Computed values

| Crystal | Case | Theory | Remark | Result |
|---|---|---|---|---|
| SiO2(101) surface in the α-cristobalite phase with a silanol number of 4.9 OH/nm² (single silanols) | etch step (*NH)SiF2(CH3) + HCl(g) → *NH2 + SiClF2(CH3)(g) (HCl breaking the last Si-N back bond), 1.63 nm² cell | r²SCAN+rVV10 | this method missed its lab check on barriers; a higher saddle may lie on the way; the saddle covers only a later part of the step; the saddle covers only part of the step | transition-state energy relative to the adsorbed products 0.54 eV |
| otherwise H-saturated Si(110) | reaction BH3(g) → BH2* + H* (dissociative adsorption) at two bonded surface atoms (bare Si and bare Si), 1.25 nm² cell | HSE06-D3(BJ)//r²SCAN+rVV10 with a CCSD(T) cluster correction | r2SCAN+rVV10 missed its lab check on barriers; a higher saddle may lie on the way; the saddle covers only a later part of the step; the saddle covers only part of the step | reverse barrier 0.40 eV |
| bare hexagonal La2O3(0001) | reaction MoO2Cl2 → MoO2Cl* + Cl* (dissociative adsorption), 1.20 nm² cell | ωB97M-V//r²SCAN+rVV10 | r2SCAN+rVV10 missed its lab check on barriers; a higher saddle may lie on the way; a lower path may exist; the saddle covers only a later part of the step; the saddle covers only part of the step | reverse activation energy, taken as the largest rise from a minimum to a saddle point 1.13 eV |
| OH/H2O-terminated GaN(0001) (3:1 ratio, one ligand on every top Ga) | etch step *Ga + *OH + HBr(g) → *Ga-Br + H2O(g) (HBr turning OH into H2O), 1.05 nm² cell | r²SCAN+rVV10 | not checked against measurements; a higher saddle may lie on the way; other bonds change too; the polar slab has an unscreened field; the saddle covers only a later part of the step; the saddle covers only part of the step; the saddle may be that of another motion; the surface is metastable, as it has a lower form | E_TS − E_products(ads) 0.13 eV |
| clean Re(0001) | reaction WF6 → WF5* + F* (dissociative adsorption), 1.05 nm² cell | rev-vdW-DF2//r²SCAN+rVV10 | r2SCAN+rVV10 missed its lab check on barriers; a barrierless path may exist; a higher saddle may lie on the way; the saddle covers only a later part of the step; the saddle covers only part of the step | reverse barrier 0.43 eV |
| Cl-covered monoclinic HfO2(-111), 9.2 Cl atoms/nm² | ligand transfer Cl* + H(Me2amd) → Me2amd* + HCl (Me2amd = N,N'-dimethylacetamidinate), which hands Me2amd to a top Hf atom (originally bonded to 4 O and 3 Cl), 1.31 nm² cell | rev-vdW-DF2//r²SCAN+rVV10 | r2SCAN+rVV10 missed its lab check on barriers; a far lower form of the product probably exists; a lower path may exist; a surface atom is also pulled from its site; includes the strain of a crowded layer; the saddle may be that of another motion | E_TS − E_products(ads) 0.29 eV |
| oxygen vacancy close to the interface between amorphous Al2O3 and (-201) β-Ga2O3 | 0.7 Å into the amorphous Al2O3 from interface 2, total charge +2, reaction: H in the O vacancy + H on a nearby anion → the vacancy + H2 | HSE06 | one path at one site in one model; not checked against measurements | reverse barrier 0.14 eV |
| trivalent Ge center back-bonded to two Ge atoms and one O atom near the Ge(001)/HfO2 interface | 0.4 Å into the Ge from interface 2, the lower (001) face of Ge against HfO2, total charge 0, reaction: among the atoms of Ge-H + HF, a step that breaks Ge-H, O-Hf, Hf-O, O-H and Hf-F and forms Ge-F, Hf-O and H-H | RPBE | one path at one site in one model; a more direct path may be much lower; an end point may not be fully relaxed; may include a change elsewhere in the stack; the climb out of an intermediate well exceeds this barrier; more than one step, with one saddle converged; not checked against measurements | reverse barrier 0.20 eV |
| otherwise H-covered 4H-SiC(11-20) | reaction CH3* + H* → CH2* + H2(g) (elimination from an adsorbed fragment; the group's H leaves with the other site's H) at two bonded surface atoms (Si-CH3 and C-H), 1.07 nm² cell | RPBE//r²SCAN+rVV10 | not checked against measurements; the path's product lies well above the lowest | transition-state energy relative to the adsorbed products 0.47 eV |
| pristine InP(110) surface | etch step *InBr + Br2(g) → *InBr-Br + Br (on 1 P), where Br is shared with In (Br2 splitting its Br-Br bond; once the site has reacted with 1 Br2), 1.47 nm² cell | rev-vdW-DF2//r²SCAN+rVV10 | not checked against measurements; a higher saddle may lie on the way; a lower path may exist; the saddle covers only a later part of the step; the saddle covers only part of the step | reverse barrier 0.07 eV |
| Si0.5Ge0.5(100)-2×1 with one H saturating the dangling bond of each dimer atom | etch step (*GeH)(*Si)2SiH + Cl2(g) → (*Si)2SiHCl + *GeHCl (Cl2 breaking the Si-Ge dimer bond), at the Si that starts bonded to H at 1.49, Si at 2.35, Si at 2.36 and Ge at 2.46 Å, whose 2.46 Å bond breaks, 1.22 nm² cell | r²SCAN+rVV10 | this method missed its lab check on barriers; a lower path may exist; for an etchant aimed at that atom, though a free one may go elsewhere; one random arrangement of the alloy; the molecule's second half may instead land elsewhere or escape | reverse barrier 3.32 eV |
| otherwise Cl-covered Ge(001)-2×1 | reaction GaCl3(g) → GaCl2* + Cl* (dissociative adsorption) at the two atoms of one dimer (bare Ge and bare Ge), 2.56 nm² cell | HSE06-D3(BJ)//r²SCAN+rVV10 with a ωB97M-V cluster correction | r2SCAN+rVV10 missed its lab check on barriers; a higher saddle may lie on the way; a lower path may exist; the saddle covers only a later part of the step; the saddle covers only part of the step | reverse barrier 0.10 eV |
| regular Si-O bond near the a-HfO2/a-SiO2 interface | 1.3 Å into the amorphous SiO2 from interface 1, total charge 0, reaction: among the atoms of Si-O + HCl, a step that breaks Cl-H and forms O-H and Si-Cl | HISS | one path at one site in one model; a more direct path may be much lower; the climb out of an intermediate well exceeds this barrier; more than one step, with one saddle converged; not checked against measurements | reverse barrier 0.18 eV |
| an As dangling bond (backed by two Ga and one As) near the interface of Al2O3 on As-terminated GaAs(001) | 1.6 Å into the GaAs from interface 2, the lower As-terminated (001) face of GaAs against Al2O3, total charge 0, reaction: As• + NH3 → As-NH2 + H | LC-ωPBE | one path at one site in one model; the released atom ends up bonded, not free; an end point may not be fully relaxed; more than one step, with one saddle converged; not checked against measurements | reverse barrier 1.33 eV |
| hydroxylated β-Ga2O3(010), with 5.8 terminal OH and 5.8 bridging OH per nm² | etch step *Ga + *OH + HF(g) + H2O(g) → *Ga-F + H2O(g) + H2O(g) (HF turning OH into H2O, with H2O as the proton's relay), 1.37 nm² cell | r²SCAN+rVV10 | not checked against measurements; a barrierless path may exist; a higher saddle may lie on the way; the saddle covers only a later part of the step; the saddle covers only part of the step | transition-state energy relative to the adsorbed products 0.14 eV |
| β-Si3N4(0001) with 6.0 F and 6.0 NH per nm² | etch step (*N)2SiF2 + H2O(g) → (*N)SiF2(OH) + *NH (H2O breaking the Si-N back bond; once the site has reacted with 1 HF; the site also has a dative bond to *NH2), 1.50 nm² cell | rev-vdW-DF2//r²SCAN+rVV10 | r2SCAN+rVV10 missed its lab check on barriers; a higher saddle may lie on the way; a lower path may exist; other bonds change too | reverse barrier 1.79 eV |
| intact Si–O bond close to the SiO2/polar-face 4H-SiC interface | 0.1 Å into the amorphous SiO2 from interface 1, the Si face, (0001), of 4H-SiC against SiO2, total charge 0, reaction: Si-O + H2O → Si-OH + H-O | r²SCAN | one path at one site in one model; the bonds that change differ from those named; the climb out of an intermediate well exceeds this barrier; more than one step, with one saddle converged; not checked against measurements | reverse barrier 0.18 eV |
| clean Mo(110) | reaction WF6 → WF5* + F* (dissociative adsorption), 1.12 nm² cell | r²SCAN+rVV10 | this method missed its lab check on barriers; a barrierless path may exist; a higher saddle may lie on the way; other bonds change too; the saddle covers only a later part of the step; the saddle covers only part of the step | reverse barrier 1.21 eV |
| O vacancy close to the Ge(001)/GeO2 interface | 5.1 Å into the amorphous GeO2 from interface 2, total charge 0, reaction: Ge-Ge + a free H atom → Ge• + H-Ge, or a bridge of H | HSE06 | one path at one site in one model; not checked against measurements | reverse barrier 2.28 eV |
| a Ga dangling bond (backed by two As and one O) near the interface of Al2O3 on cation-terminated In0.5Ga0.5As(001) | 0.5 Å into the In0.5Ga0.5As from interface 2, the lower cation-terminated (001) face of In0.5Ga0.5As against Al2O3, total charge 0, reaction: Ga-F + H2O → Ga-OH + HF | r²SCAN | one path at one site in one model; an end point may not be fully relaxed; more than one step, with one saddle converged; the path dips below its end; not checked against measurements | reverse barrier 0.61 eV |
| N dangling bond (backed by two Si) near the interface of Si2N2O on Si(001) | 0.9 Å into the amorphous Si2N2O from interface 1, total charge +1, reaction: N-H → bare N + H in a nearby bond | HSE06 | one path at one site in one model; the atom ends bonded to another, not bare; an end point may not be fully relaxed; not checked against measurements | reverse barrier 0.58 eV |
| Si(001)/SiO2 interface | Si dangling bond (backed by three Si, a centre of the Pb family) near the interface, 0.9 Å into the Si from interface 1, total charge 0, reaction: Si• + H2 → Si-H + H | HSE06 | one path at one site in one model; the released atom ends up bonded, not free; the products have a lower arrangement; this method missed its lab check | reverse barrier 0.40 eV; ΔE = E_final − E_initial 0.11 eV |
| N3≡Ga• dangling bond near the HfO2/GaN(0001) interface | 0.7 Å into the GaN from interface 1, the Ga face, (0001), of GaN against HfO2, total charge 0, reaction: Ga• + NH3 → Ga-NH2 + H | RPBE | one path at one site in one model; the released atom ends up bonded, not free; the products have a lower arrangement; the end differs between HSE06 and r2SCAN; not checked against measurements | reverse barrier 0.37 eV |
| a Ge dangling bond (backed by two Si and one Ge) near the interface of SiO2 on relaxed Si0.5Ge0.5(001) | 0.5 Å into the Si0.5Ge0.5 from interface 2, total charge +1, reaction: Ge-H → bare Ge + H in a nearby bond | r²SCAN | one path at one site in one model; the products have a lower arrangement; the same calculation in HSE06 missed its lab check | reverse barrier 0.54 eV |
| chlorinated rutile TiO2(110) (2.6 terminal Cl/nm², 2.6 bridging Cl/nm²) | etch step *TiCl2 + HF(g) → *TiCl2-F + H (on 1 O), where F is shared with Ti (HF splitting its H-F bond), at a site where one Ti atom starts bonded to O at 1.83, O at 1.84, O at 1.96, O at 2.01, Cl at 2.47, Cl at 2.50 Å, 1.15 nm² cell | rev-vdW-DF2//r²SCAN+rVV10 | not checked against measurements; a higher saddle may lie on the way; includes the strain of a crowded layer; other bonds change too; sensitive to the slab's thickness; the product isn't quite the equation's; the saddle covers only a later part of the step; the saddle covers only part of the step | reverse barrier 1.08 eV |
| bare wz-ZnO(10-10) | ligand transfer O* + TiF4 → O-TiF3* + F*, which hands F to a top Zn atom (originally bonded to 3 O), 1.34 nm² cell | r²SCAN+rVV10 | not checked against measurements; a higher saddle may lie on the way; includes a rearrangement of the surface; the ligand ends on another atom; the saddle may be that of another motion | reverse barrier 0.85 eV |
| V_O near the a-SiO2/1L-MoS2 interface | 8.0 Å into the amorphous SiO2 from interface 1, total charge +1, reaction: Si-H-Si → Si-Si + H on a nearby anion | HSE06+D3(BJ) | one path at one site in one model; may include a change elsewhere in the stack; the products have a lower arrangement; not checked against measurements | reverse barrier 1.68 eV; ΔE = E_final − E_initial 0.74 eV |
| hydroxylated α-Al2O3(0001), with 15.3 bridging OH per nm² | reaction O-WF5* + H2O → O-WF4(OH)* + HF (co-reactant's ligand exchange; following O-H* + WF6 → O-WF5* + HF; the grafted W is bonded to one O of the surface), 1.37 nm² cell | RPBE//r²SCAN+rVV10 | r2SCAN+rVV10 missed its lab check on barriers; other bonds change too | transition-state energy relative to the adsorbed products 0.99 eV |
| •Ga≡N3 defect near the interface of SiO2 on polar-face Al0.25Ga0.75N | 0.6 Å into the Al0.25Ga0.75N from interface 1, the metal face, (0001), of Al0.25Ga0.75N against SiO2, total charge 0, reaction: among the atoms of Ga-H + HF, a step that breaks Ga-H and F-H and forms Al-F and H-H | r²SCAN+rVV10 | one path at one site in one model; a more direct path may be much lower; an end point may not be fully relaxed; not checked against measurements | reverse barrier 0.69 eV |
| AlN(10-10) with OH on every surface Al and H on every surface N, one per atom | reaction O-H* + Ti(NMe2)4 → O-Ti(NMe2)3* + HNMe2 (first ligand exchange), 0.93 nm² cell | HSE06-D3(BJ)//r²SCAN+rVV10 | r2SCAN+rVV10 missed its lab check on barriers; a lower path may exist; other bonds change too | barrier for the back reaction of the adsorbed products 0.57 eV |